Calculated properties

Q: What does optB88-vdW//r2SCAN+rVV10 give for tricarbonyl(trimethylenemethane)ruthenium adsorbed on a full inhibitor layer of butanethiol (bound by BuSH → C4H9S* + H*; 5.1 per nm²), less one molecule per cell, on bare C54-TiSi2(001) (1.57 nm² cell) (remark: not checked against measurements; includes a rearrangement of the surface; the slab has a lower form)?
A: The adsorption energy of the intact molecule, negative when bound is -0.60 eV.

Q: What does transition-state theory on r2SCAN+rVV10 give for an isolated Mo adatom on Mo(110) with in-surface In at a concentration of 1/4 ML (remark: not checked against measurements; the added element's arrangement is assumed; the prefactor is assumed, and may be tenfold off)?
A: The Γex per path for adatom exchange with a surface atom at 25 °C is 2e-25 s⁻¹, the Γex per path for adatom exchange with a surface atom at 100 °C is 8.2e-18 s⁻¹, the Γex per path for adatom exchange with a surface atom at 250 °C is 3.9e-09 s⁻¹ and the Γex per path for adatom exchange with a surface atom at 400 °C is 0.00026 s⁻¹.

Task: estimate the r2SCAN on HSE06 geometries result for a substitutional La impurity at the Zr site (LaZr) in baddeleyite (zirconia) (charge 0, spin 1/2, about C1 symmetry, nucleus: Zr with 7 O at 2.01 to 2.34 Å, 2.12 Å from the atom with the most spin) (remark: a lower, rearranged state exists; the isotropic part lacks core polarization; in a test radical the isotropic part was over 25% off the all-electron value).
Answer: ⁹¹Zr anisotropic hyperfine coupling constant b (A∥ = a + 2b) -1.19 MHz

Task: estimate the B2GP-PLYP-D3(BJ)//ωB97X-D3(BJ) result for the Cl⁻ + Sn(OH)2⁺ ion-pair channel of gas-phase SnCl(OH)2 under electron impact (remark: not checked against measurements).
Answer: reaction threshold energy from thermochemistry at 0 K 7.71 eV

Task: estimate the hybrid DFT (HSE06) result for an adatom of S on the S face on free-standing monolayer MoSSe (Janus 2H) (remark: not checked against measurements).
Answer: neutral-defect formation energy with μ_S from α-S 1.14 eV

Q: What does DFT (r2SCAN) give for hexagonal TaN (tantalum nitride) (space group P-6m2, hexagonal) (WC-type phase, biaxial tension in (11-20), εxx = εyy, σzz = 0, z normal to the plane)?
A: The change in volume when biaxially strained by 12% is 20.1 %, the change in volume when biaxially strained by 14% is 23.7 % and the change in volume when biaxially strained by 16% is 26.6 %.

Q: What does a collision-limit estimate on CCSD(T)//PBE0-D3(BJ) give for the gas-phase reaction SiMe3(NSi2H6) → SiMe3 + NSi2H6 (NSi2H6: disilylamido) (remark: not checked against measurements)?
A: The log10(k∞,max/s⁻¹) at 200 °C is -33.9, the log10(k∞,max/s⁻¹) at 300 °C is -24.6 and the log10(k∞,max/s⁻¹) at 400 °C is -18.0.

Task: estimate the scalar-relativistic r2SCAN result for a two-atom system of uncharged N and Cd in free space (screened-to-unscreened ratio of the internuclear potential, for the lowest state found) (remark: not checked against measurements).
Answer: ratio of the interatomic potential to the unscreened nuclear Coulomb repulsion at 0.15 Å 0.341, ratio of the interatomic potential to the unscreened nuclear Coulomb repulsion at 0.2 Å 0.266, ratio of the interatomic potential to the unscreened nuclear Coulomb repulsion at 0.25 Å 0.207, ratio of the interatomic potential to the unscreened nuclear Coulomb repulsion at 0.3 Å 0.162, ratio of the interatomic potential to the unscreened nuclear Coulomb repulsion at 0.35 Å 0.130 and ratio of the interatomic potential to the unscreened nuclear Coulomb repulsion at 0.4 Å 0.106

Task: estimate the r2SCAN+rVV10 result for a stack of MoSe2, WSe2 and WSe2 (bottom to top) in AbA BaB CbC stacking (stacking written from the bottom layer up, anion sites capitalized, lattice mismatch fully accommodated by strain) (remark: not checked against measurements).
Answer: valence-band maximum (VBM) at Γ vs. vacuum above the slab -5.107 eV, projected weight of the highest-energy valence band state on layer 1 from the bottom 16 %, projected weight of the highest-energy valence band state on layer 2 from the bottom 62 %, projected weight of the highest-energy valence band state on layer 3 from the bottom 22 %, E_CBM(K) − E_vac (top side) -3.919 eV and CBM weight on layer 1 from the bottom 100 %

Task: estimate the hybrid DFT (HSE06) result for H_S point defect in suspended monolayer 2H-MoS2 (remark: not checked against measurements).
Answer: formation energy in the neutral charge state with gas-phase H2 and α-S as references 2.54 eV

Task: estimate the rev-vdW-DF2 result for the elementary step MoO2I* → MoO2* + I* on Si-terminated MoSi2(10-11) (hexagonal phase) (remark: this method puts whole depositions too far uphill; the surface itself rearranges).
Answer: reaction energy at infinite separation of the adsorbed species -0.13 eV

Q: What does r2SCAN + T-matrix and Boltzmann transport give for a substitutional Rh impurity at the Ga site (RhGa) in GaN (gallium nitride) (q = +2, defect density 1×10²⁰ cm⁻³, without phonon-carrier scattering, orientational average) (remark: this method missed its lab check on dopants that give free carriers; the defect's scattering is probably a little low)?
A: The drop in κ_lat at T = 300 K is 46 % and the increase in thermal resistivity at 300 K is 3.6 m K/kW.